Simulation summary

| compound | symmetry | functional | result |
|---|---|---|---|
| IrSrN | P4/mmm, #123 | r2SCAN, from the Fermi surface | average plasma frequency 5.94 eV |
| InZnN | P4/nmm, #129 | r2SCAN+rVV10 | calculated bandgap 0.00 eV |